Simulation summary

With PET-MAD-S 1.6 (machine-learned potential), we obtain for ordered In$_{0.5}$Ga$_{0.5}$N [Pmc2$_1$] (-1.5% uniaxial strain along [010]) (remark: without LO-TO splitting) a highest optical phonon frequency at Γ of 664 cm^-1. With GLLB-SC, we obtain for Cd$_2$ZnSeTe$_2$ [Imm2] (+3% biaxial strain in the (100) plane, other dimensions held) a m$_e$* of 0.07 m_e. Calculations on HgZnTe2 [R3m] with DFT-LDA (remark: without LO-TO splitting) yield a highest optical phonon frequency at Γ of 180 cm^-1. Calculations on W$_4$Mo$_3$ [C2/m] with EAM (force field) (remark: without LO-TO splitting) yield a highest optical phonon frequency at Γ of 253 cm^-1.